First-principles data

With r2SCAN on r2SCAN+rVV10 geometries, we obtain for a surface Rh atom (bonded to 9 Rh, and to O of the adsorbate; 0.1 Å above the adsorbate-free surface's top heavy atom; one of 3 alike) beside the adsorbed product of the step OH* → O* + H* (earlier: OH is adsorbed alone) on clean (111) surface of rhodium (coverage 1.01 per nm²) (remark: the product may have lower forms) a Bader charge on Rh in the ground state of 0.19 e and a Bader charge of Rh with the core hole (hole charge included) of 0.06 e.